Calculated properties

Task: estimate the the study of a defect (r2SCAN, against HSE06's band edges) result for O vacancy in BiScO4 (space group P2/c).
Answer: E_f(defect) at EF = (EV + EC)/2 for the most favorable chemical potentials 1.14 eV

Q: What does the study of a defect (r2SCAN, against HSE06's band edges) give for Pd on the Ge site (Pd(Ge)) in Ge3N4 (space group #159)?
A: The E_f(defect) at EF = (EV + EC)/2 for the most favorable chemical potentials is 6.38 eV.

Q: What does the study of a defect (r2SCAN, against HSE06's band edges) give for Sc on the Ta site (Sc(Ta)) in monoclinic LaTaO4 (space group #14)?
A: The E_f(defect) at EF = (EV + EC)/2 for the most favorable chemical potentials is 0.23 eV.

Q: What does the study of a defect (r2SCAN, against HSE06's band edges) give for Pd on the Ti site (Pd(Ti)) in CaTi2O5 (space group #59)?
A: The E_f(defect) at EF = (EV + EC)/2 for the most favorable chemical potentials is 2.71 eV and the E_form (lowest-energy defect site, midgap EF, growth conditions favouring the defect) is 2.71 eV.

Task: estimate the the study of a defect (r2SCAN, against HSE06's band edges) result for Cr on the Sn site (Cr(Sn)) in SnV4O12 (space group #5).
Answer: E_f(defect) at EF = (EV + EC)/2 for the most favorable chemical potentials 0.94 eV

Q: What does the study of a defect (r2SCAN, against HSE06's band edges) give for Pt on the Ga site (Pt(Ga)) in monoclinic CaGa2O4?
A: The E_f(defect) at EF = (EV + EC)/2 for the most favorable chemical potentials is 1.92 eV.

Q: What does the study of a defect (r2SCAN, against HSE06's band edges, with one trapped carrier's self-interaction removed) give for interstitial Na in Ca3Ta2O8 (space group I41/a)?
A: The E_f(defect) at EF = (EV + EC)/2 for the most favorable chemical potentials is 0.82 eV and the formation energy of the interstitial with the Fermi level at midgap, referenced to the pure element is 0.16 eV.

Task: estimate the the study of a defect (r2SCAN+rVV10, against HSE06's band edges) result for As on the Te site (As(Te)) in Sc2GeTe4 (space group #12).
Answer: E_f(defect) at EF = (EV + EC)/2 for the most favorable chemical potentials 0.54 eV and E_form (lowest-energy defect site, midgap EF, growth conditions favouring the defect) 0.54 eV